DFT-r2SCAN gives BaLaMg2In2 (space group P-3m1) an average interband ε₂ between 800 and 2500 nm of 22.
r2SCAN+rVV10 gives Ba₂PtSb₂ (space group C2/m) an average interband ε₂ between 800 and 2500 nm of 11.
DFT-r2SCAN predicts that Pt3Au2 (space group R-3m) has an average interband ε₂ between 800 and 2500 nm of 44.
DFT-r2SCAN predicts that Ni₂RhSe₄ (space group P-1) has an average interband ε₂ between 800 and 2500 nm of 30.
DFT-r2SCAN gives Sr₃Ga₂Ge₂ (space group C2/m) an average interband ε₂ between 800 and 2500 nm of 13.
DFT-r2SCAN predicts that Hf₃Ni₂Ir (space group Cmmm) has an average interband ε₂ between 800 and 2500 nm of 34.
DFT-r2SCAN predicts that V2CrAl (space group P4/mmm) has an average interband ε₂ between 800 and 2500 nm of 23.
DFT-r2SCAN predicts that Ni₂Si₃ (space group P6₃/mmc) has an average interband ε₂ between 800 and 2500 nm of 20.
DFT-r2SCAN gives Zr₃RhPdAuZn₃ (space group P-6) an average interband ε₂ between 800 and 2500 nm of 40.
r2SCAN+rVV10 predicts that Cs₂AgAuCl₆ (space group Fm-3m) has an average interband ε₂ between 800 and 2500 nm of 4.1.
DFT-r2SCAN predicts that Mg₇Sn₅ (space group C2/m) has an average interband ε₂ between 800 and 2500 nm of 14.
DFT-r2SCAN gives HfRh5P (space group P4/mmm) an average interband ε₂ between 800 and 2500 nm of 40.
DFT-r2SCAN gives Y₃PdAl₃Sn₂ (space group P-62m) an average interband ε₂ between 800 and 2500 nm of 20.
DFT-r2SCAN gives SrPd₄In₆ (space group I-42m) an average interband ε₂ between 800 and 2500 nm of 30.
DFT-r2SCAN gives Pd₂Cu₃Au (space group Cmmm) an average interband ε₂ between 800 and 2500 nm of 26.
DFT-r2SCAN predicts that HfSn₂ (space group Cmcm) has an average interband ε₂ between 800 and 2500 nm of 37.
DFT-r2SCAN predicts that VIr2Al8 (space group Immm) has an average interband ε₂ between 800 and 2500 nm of 17.
DFT-r2SCAN predicts that Sc₄AuC₂S (space group P-6m2) has an average interband ε₂ between 800 and 2500 nm of 8.5.
r2SCAN+rVV10 predicts that ZrVS₄ (space group C2/m) has an average interband ε₂ between 800 and 2500 nm of 7.9.
DFT-r2SCAN predicts that Sc3Pd3In2Sn (space group Amm2) has an average interband ε₂ between 800 and 2500 nm of 23.
DFT-r2SCAN gives Ti₅MoRh₄ (space group P4/mmm) an average interband ε₂ between 800 and 2500 nm of 41.
DFT-r2SCAN gives Pd₄Cu₅ (space group I4/mmm) an average interband ε₂ between 800 and 2500 nm of 29.
DFT-r2SCAN predicts that Y2Nb3Si4 (space group P21/c) has an average interband ε₂ between 800 and 2500 nm of 30.
DFT-r2SCAN gives ThIrIn5 (space group P4/mmm) an average interband ε₂ between 800 and 2500 nm of 24.
DFT-r2SCAN predicts that Nb3Ru3Ge2Si (space group P31m) has an average interband ε₂ between 800 and 2500 nm of 41.
DFT-r2SCAN gives PdAuZnAl (space group F-43m) an average interband ε₂ between 800 and 2500 nm of 6.3.
DFT-r2SCAN gives Ba₂Zn₅Ge₃ (space group Ibam) an average interband ε₂ between 800 and 2500 nm of 31.
DFT-r2SCAN predicts that Ta₃VB₈ (space group P6/mmm) has an average interband ε₂ between 800 and 2500 nm of 45.
DFT-r2SCAN predicts that CaHfNbIr₂ (space group I-4m2) has an average interband ε₂ between 800 and 2500 nm of 29.
DFT-r2SCAN gives Li2AuSn (space group F-43m) an average interband ε₂ between 800 and 2500 nm of 10.
DFT-r2SCAN predicts that Sc₄Ni₂RuIn (space group R-3m) has an average interband ε₂ between 800 and 2500 nm of 35.
DFT-r2SCAN gives LaHfTaIr₂ (space group I-4m2) an average interband ε₂ between 800 and 2500 nm of 25.